Simulation summary

formula & symmetry & system & method & remark & ionization potential (IP) [eV] & observed \\
\hline
GeBi2Te4 & R3m, #160 & two-dimensional crystal, 1 layer thick & rev-vdW-DF2 & doubtful & 4.80 & - \\
LiCl & P63mc & (11-20) surface, 9.8 Å film & vdW-DF-cx & - & 7.43 & - \\
(110)-oriented alpha-ThSiO4 surface & - & 10.1 Å thick film & HSEsol & - & 8.10 & - \\
(001)-oriented diamond cubic Si surface & - & 5.4 Å layer with hydrogen surface passivation & DFT (PBEsol) & - & 5.36 & - \\
Sb2Te3 & R-3m & sheet, 1 layer & HSE06 hybrid DFT & - & 5.09 & - \\
(11-20)-oriented ZnSnN2 surface & R3m, #160 & 5.1 Å thick film & DFT-LDA & - & 5.37 & - \\
(111)-oriented diamond cubic Sn surface & - & 11.3 Å layer with hydrogen surface passivation & DFT (PBEsol) & - & 4.56 & - \\
(11-20)-oriented ordered Ga0.8Al0.2P0.4As0.6 surface & R3m, #160 & 3.9 Å thick film & r2SCAN meta-GGA & - & 5.63 & - \\
(110)-oriented Ba2S3 surface & I41md, #109 & 6.5 Å thick film & PBE+D3(BJ) & - & 4.00 & - \\
(100)-oriented ordered In0.6Ga0.4As surface & Imm2, #44 & 4.2 Å thick film & r2SCAN meta-GGA & - & 5.42 & - \\
In5As3Sb2 & Imm2 & (100) surface, 4.5 Å film & DFT-LDA & - & 5.15 & - \\
karrooite (MgTi2O5) & Cmcm, #63 & (001) facet, 5.0 Å thick film & DFT (PBEsol) & - & 6.00 & - \\
(100)-oriented α-cristobalite SiO2 surface & P43212, #96 & 7.6 Å thick film & DFT (PBE) & - & 7.99 & SiO2 (amorphous): ionisation energy 9.4 eV \\
(001)-oriented ordered Hf0.5Ti0.5O2 surface & P2/c, #13 & 10.1 Å thick film & HSE06 hybrid DFT & - & 7.01 & - \\
YAP (YAlO3) & - & (100) facet, 8.0 Å thick film & revPBE & - & 6.12 & - \\
ordered In0.5Ga0.5Te & - & neutral vacant Te site (next to 3 Ga) in a sheet, 36 atoms/cell & HSE06@PBE & doubtful & 5.37 & - \\